DFT results

compound  system  method  remark  result
bare W(100)  one impact of a neutral 25 eV He atom, incident along the normal, on a line that passes 0.46 Å from W at the top and 1.80 Å from W 1.5 Å below the top, slab at 0 K, depths below the host's highest atom, negative above it  r2SCAN molecular dynamics  one trajectory, not a mean  potential energy change at 0.4 fs 0.02 eV; potential energy change at 2.2 fs 0.09 eV; potential energy change at 4.1 fs 0.24 eV; potential energy change at 6 fs 1.44 eV; potential energy change at 8.5 fs 20.49 eV; potential energy change at 11 fs 2.67 eV
pristine Pt(111)  one impact of a neutral 14.3 eV Xe atom, target at 0 K, bombarded at 45° to the normal, line of incidence 1.17 and 1.94 Å from two Pt atoms in the top surface plane, depth zero at the highest host atom, negative on the vacuum side  r2SCAN molecular dynamics  one trajectory, not a mean  potential energy change at 314 fs 2.95 eV
pristine Si<sub>0.5</sub>Ge<sub>0.5</sub>(100) in the p(2×2) asymmetric-dimer configuration  one impact of a neutral 25 eV Ar atom, incident along the normal, aimed at a point 0.1 Å from the highest Si atom, on a line that passes 0.10 Å from Si 0.9 Å below the top and 1.97 Å from Ge 3.1 Å below the top, slab at 0 K, depths below the host's highest atom, negative above it  r2SCAN molecular dynamics  one trajectory, not a mean  potential energy change at 275.6 fs 12.79 eV; potential energy change at 443.5 fs 12.22 eV
graphite(0001)  one impact of a neutral 5 eV Ar atom, incident at 45° from the normal, on a line that passes 1.90 Å from C at the top and 0.92 Å from C at the top, slab at 0 K, depths below the host's highest atom, negative above it  r2SCAN molecular dynamics  the total energy wasn't well conserved; one trajectory, not a mean  potential energy change at 80.6 fs 1.56 eV; potential energy change at 98.8 fs 1.28 eV; potential energy change at 117 fs 1.28 eV; potential energy change at 135.2 fs 1.38 eV; potential energy change at 153.3 fs 0.92 eV; potential energy change at 194.9 fs 0.45 eV
bare amorphous InGaZnO4  recoil ejection of O from the surface, kick along the outward normal to the O atom, which has 1 O-In and 1 O-Ga bonds to the surface and is outermost, 1.16 nm² cell at 0 K, one trajectory after a recoil of 6.035 eV  r2SCAN molecular dynamics  a learned potential made the glass  potential energy change at 6.61 fs 1.65 eV; potential energy change at 15.31 fs 4.08 eV; potential energy change at 27.83 fs 4.75 eV; potential energy change at 44.16 fs 5.13 eV; potential energy change at 62.16 fs 5.37 eV
H-passivated Si(100)-2×1 (one H on every dimer atom) after H-to-Cl exchange at an areal density of 5.1 nm⁻²  recoil ejection of SiCl from the surface, 9.554 eV center-of-mass recoil of SiCl along the outward normal, with its Si atom 1.93 Å below the highest atom and 3 Si-Si bonds to the substrate, cell area 1.18 nm², T = 0 K, one trajectory  r2SCAN molecular dynamics  -  potential energy change at 121.74 fs 7.13 eV; potential energy change at 161.34 fs 7.24 eV
rearranged form of amorphous SiO2 with F  one impact of a neutral 15 eV Ar atom, incident along the normal, aimed at a point 0.1 Å from the highest Si atom, on a line that passes 0.89 Å from F 0.8 Å above the top and 0.10 Å from Si 0.4 Å below the top, slab at 0 K, depths below the host's highest atom, negative above it  r2SCAN molecular dynamics  the total energy wasn't well conserved; one trajectory, not a mean; a learned potential made the glass  potential energy change at 1.3 fs -0.01 eV; potential energy change at 8.9 fs 0.10 eV; potential energy change at 16.7 fs 1.39 eV; potential energy change at 25.5 fs 4.56 eV; potential energy change at 39.3 fs 5.10 eV; potential energy change at 65.9 fs 9.70 eV
bare m-HfO<sub>2</sub>(-111) surface  recoil ejection of O from the surface, single trajectory, topmost O bonded to 2 Hf atoms of the slab and given 10.97 eV of kinetic energy along the outward normal, 1.31 nm² supercell, T = 0 K  r2SCAN molecular dynamics  -  potential energy change at 4.82 fs 1.89 eV; potential energy change at 10.41 fs 4.93 eV; potential energy change at 16.16 fs 6.87 eV; potential energy change at 24.59 fs 7.99 eV; potential energy change at 34.21 fs 8.56 eV; potential energy change at 44.91 fs 8.92 eV
pristine Mo(110)  one impact of a neutral 15 eV Ar atom, perpendicular incidence, nominal impact point 0.1 Å from the midpoint of the top layer's widest interatomic gap, incidence axis 1.56 and 1.72 Å from Mo atoms in that layer, T<sub>s</sub> = 0 K, depth zero at the host's topmost atom and increasing into the bulk  r2SCAN molecular dynamics  one trajectory, not a mean  potential energy change at 1.3 fs -0.03 eV; potential energy change at 8.9 fs 0.03 eV; potential energy change at 16.6 fs 0.38 eV; potential energy change at 24.4 fs 1.51 eV; potential energy change at 32.9 fs 5.01 eV; potential energy change at 41.6 fs 10.31 eV
bare m-ZrO<sub>2</sub>(-111) surface  recoil ejection of O from the surface, single trajectory, topmost O bonded to 2 Zr atoms of the slab and given 10.6 eV of kinetic energy along the outward normal, 1.33 nm² supercell, T = 0 K  r2SCAN molecular dynamics  -  potential energy change at 4.9 fs 1.76 eV; potential energy change at 10.56 fs 4.65 eV; potential energy change at 16.35 fs 6.43 eV; potential energy change at 24.68 fs 7.44 eV; potential energy change at 34.19 fs 8.07 eV; potential energy change at 44.9 fs 8.50 eV
monolayer of MoS2  one impact of a neutral 5 eV Cl atom, incident along the normal, on a line that passes 1.44 Å from S at the top and 1.89 Å from S at the top, slab at 0 K, depths below the host's highest atom, negative above it  r2SCAN molecular dynamics  one trajectory, not a mean  potential energy change at 89.7 fs 1.09 eV; potential energy change at 108.2 fs 1.50 eV; potential energy change at 127.2 fs 1.97 eV; potential energy change at 147.3 fs 1.21 eV; potential energy change at 190.8 fs 1.85 eV
pristine Cu(111)  one impact of a neutral 50 eV Ar atom, incidence: normal, impact parameters: 0.71 Å and 1.90 Å (two first-layer Cu atoms), slab temperature: 0 K, depth origin: topmost host atom, positive downward  r2SCAN molecular dynamics  one trajectory, not a mean  potential energy change at 24.3 fs 14.90 eV; potential energy change at 33.5 fs 18.23 eV; potential energy change at 62.9 fs 19.01 eV; potential energy change at 77.8 fs 21.65 eV; potential energy change at 91.1 fs 25.35 eV; potential energy change at 117.7 fs 25.42 eV
a-Si<sub>3</sub>N<sub>4</sub> with F and NH (rearranged structure)  one impact of a neutral 25 eV Ar atom, normally incident, aimed 0.33 Å from H at depth 1.0 Å and 0.78 Å from N at depth 1.8 Å, substrate temperature 0 K, depths relative to the highest substrate atom, negative above it  r2SCAN molecular dynamics  the total energy wasn't well conserved; one trajectory, not a mean; a learned potential made the glass  potential energy change at 1.2 fs -0.03 eV; potential energy change at 7.1 fs 0.07 eV; potential energy change at 13 fs 1.10 eV; potential energy change at 19.1 fs 4.98 eV; potential energy change at 23.4 fs 8.05 eV; potential energy change at 26.9 fs 9.16 eV